{"compound": "La2NiGeO6", "space_group": "P4/mmm", "method": "LDA", "net magnetization [μB per atom]": 0.06}
{"compound": "tin silicide SnSi3", "space_group": "Cm", "method": "LDA", "average DOS within approximately ±0.4 eV of the Fermi level [states/eV per atom]": 0.138}
{"compound": "potassium sodium fluoride KNaF2", "space_group": "R-3m", "method": "vdW-DF-cx", "calculated energy gap [eV]": 6.18}
{"compound": "hafnium zirconium selenide HfZr3Se8", "space_group": "Amm2", "method": "PBE", "calculated energy gap [eV]": 0.35}
{"compound": "W-Mo-Co compound W3Mo3Co7", "space_group": "R3m", "system": "[0001] axis strained by +3%, remaining dimensions unchanged", "method": "PBEsol", "average DOS within approximately ±0.4 eV of the Fermi level [states/eV per atom]": 1.199, "spin polarisation of the electronic states near the Fermi level [%]": -5.28, "largest local spin magnetic moment μ_spin [μB]": 0.955, "energy difference ΔE with respect to the unstrained lattice [meV per atom]": 18.25, "applied uniaxial stress (σ > 0 for tension) [GPa]": 15.37}
{"compound": "Cd2ZnS2Se", "space_group": "Imm2", "method": "PBE", "ΔHf [eV/atom]": -0.66}
{"compound": "SbFeO3", "space_group": "R3m", "system": "-0.75% [0001] uniaxial strain", "method": "SevenNet-l3i5 (machine-learned potential)", "cell volume per atom [Å³ per atom]": 13.5}
{"compound": "cementite-type trinickel carbide", "system": "+1.2% [001] uniaxial strain", "method": "r2SCAN", "calculated energy gap [eV]": 0.00}
{"compound": "Fe-Co compound Fe3Co5", "space_group": "Pmm2", "system": "-1.5% [001] uniaxial strain", "method": "EAM (force field)", "energy difference ΔE with respect to the unstrained lattice [meV per atom]": 1.271, "applied uniaxial stress (σ > 0 for tension) [GPa]": -2.333}
{"compound": "magnesium cobalt oxide MgCoO2", "space_group": "Pmc2_1", "method": "PET-OMat-S (machine-learned potential)", "remark": "not the ground state", "lowest optical phonon frequency at Γ (imaginary shown as negative) [cm-1]": 98.48}
{"compound": "Cd4SeTe3", "space_group": "R3m", "system": "+2% (10-10) biaxial strain", "method": "optB88-vdW", "cell volume per atom [Å³ per atom]": 35.7}
{"compound": "Ru-Ir compound Ru5Ir", "space_group": "P-6m2", "system": "+1.6% [1-100] uniaxial strain", "method": "LDA", "calculated energy gap [eV]": 0.00}